{"compound": "Mg5Zn3O8", "space_group": "P2/m", "system": "Sb dopant on a Mg site (site 2 of 3), 1/10 substitution", "method": "r2SCAN", "remark": "doubtful: a missing or small moment may come from starting with too little spin, or none", "substitution energy E_sub [eV]": 8.61}
{"compound": "NiAu", "system": "(001) slab, ~14 Å thick, outermost Au replaced by Ag", "method": "r2SCAN", "magnetic moment [μB/atom]": 0.32}